According to BEEF-vdW, ReRh2 in Cmcm (+2% biaxial strain in the (010) plane, other dimensions held) has a computed E_gap of 0.0 eV.
According to r²SCAN, beta-ZrSi (remark: without LO-TO splitting) has a highest phonon wavenumber at q = 0 (without LO–TO splitting) of 399 1/cm.
According to LDA, InGaS2 in P21/m (+1.6% biaxial strain in the (010) plane) has a volume of 26 A^3/atom.
At the r²SCAN level, PtMg₂ in I4/mcm, tetragonal (at the lattice parameters of Mg₂Ni) shows an electronic density of states near the Fermi level (within about 0.2 eV) of 0.225 states/eV per atom, an intraband plasma frequency ω_p (isotropic average) of 4.203 eV, a basal-plane Drude plasma energy ħω_p of 4.480 eV, an intraband plasma frequency ω_p (E ∥ c) of 3.585 eV, a (ρλ)_avg over directions of 21.09 10⁻¹⁶ Ω m² and a product of resistivity and electron mean free path in the ab plane of 18.74 10⁻¹⁶ Ω m².
At the N12 level, InPS₃Se in P1, triclinic (-1.5% [001] uniaxial strain) shows a computed min. direct gap of 2.346 eV.
At the PBEsol level, GeSi₂C₂Sn in P3m1, trigonal (+3.6% shear deformation between [11̄00] and [112̄0]) shows an electronic density of states near the Fermi level (within about 0.2 eV) of 0.163 states/eV per atom, a (ρλ)_avg over directions of 29.18 10⁻¹⁶ Ω m², a strain energy per atom of 3.076 meV/atom and a stress in shear of 2.188 GPa.
At the SCC-DFTB (tight binding) level, Si in C2/m (+2% uniaxial strain along [100]) shows a strain energy per atom of 3.481 meV/atom and a σ (uniaxial, tension positive) of 2.641 GPa.
At the PET-MAD-S 1.6 (machine-learned potential) level, AuPbSnCl₇ in P1, triclinic shows a ΔH_f of -1.0 eV atom⁻¹.
According to LDA, NiNb₃ in Pm3̄n, cubic has a volume of 16 A^3/atom.
According to r²SCAN, SnZnRhRu in F4̄3m, cubic has an a of 6.196 Å, a density ρ of 10.84 g cm⁻³ and an average nearest-neighbor distance of 2.683 Å.
According to rVV10, SnHfS₂Se₂ in Pm, monoclinic has a volume of 25 A^3/atom.
According to r²SCAN+D3(BJ), TiF in R-3m (+1% biaxial strain in the (0001) plane) has a lowest zone-centre optic mode frequency (negative when imaginary) of 148.7 1/cm.
At the PET-MAD-S 1.6 (machine-learned potential) level, VCa₂AsO₇ in Cm, monoclinic shows a volume of 15 A^3/atom.
At the PBEsol level, VGaO₄ in C2/m, monoclinic (remark: doubtful) shows a m_e* of 1.71 m0.
At the HSE06 level, Ca2HFCl2 in P-4m2 shows a volume of 17 A^3/atom.
According to rigid-ion Morse (force field), Ca₆GeO₈ in Fm3̄m, cubic has a volume of 14 A^3/atom.
At the PET-MAD-S 1.6 (machine-learned potential) level, CuZnLi₂Fr₂Po₄ in C222, orthorhombic shows a G_VRH of 15.76 GPa, a Young's modulus E in the Hill approximation of 38.47 GPa, a highest phonon frequency at q = 0 for the cell used in the calculation of 354.3 1/cm, a formation energy referenced to the I4̄m2 phases of FrLiZnPo₂ and FrLiCuPo₂ of -9.587 meV/atom, a ν_H of 0.221 and a speed of sound (longitudinal, polycrystalline) of 2.503 km s⁻¹.
At the r²SCAN+D3(BJ) level, Na₄LuLa₃O₄ in I4mm, tetragonal shows a volume of 27 A^3/atom.
According to PBEsol+D4, CdMg₄Se₅ in R3m, rhombohedral has a computed E_gap of 1.7 eV.
At the PBEsol level, LiZnBiF6 in P3 shows an elastic constant C13 of 47.01 GPa, an elastic constant C33 of 121.3 GPa, an elastic constant C44 of 34.06 GPa, a ν_H of 0.301, a speed of sound (longitudinal, polycrystalline) of 3.895 km s⁻¹ and a S-wave velocity of the polycrystalline material of 2.079 km s⁻¹.
At the HSE06 level, AlB₂N₃ in P3m1, trigonal (+1% strain along the [112̄0] axis, no transverse cell relaxation) shows a computed E_gap of 4.4 eV.
At the PBEsol level, Zr2Co2Ag in Immm (+1.5% biaxial strain in the (001) plane) shows an electronic density of states near the Fermi level (within about 0.2 eV) of 0.867 states/eV per atom, a spin polarization around the Fermi energy of -7.05 %, a highest spin moment of any atom of 0.322 μ_B, a strain energy per atom of 4.771 meV/atom and a mean in-plane stress σ_∥ (positive = tensile) of 3.066 GPa.
According to optPBE-vdW, SnRhSc₂ in P4/mmm, tetragonal has a volume of 20 A^3/atom.
According to GFN1-xTB (tight binding), PtS in P42/mmc (-1% uniaxial strain along [100]) has a lowest zone-centre optic mode frequency (negative when imaginary) of 75.55 1/cm.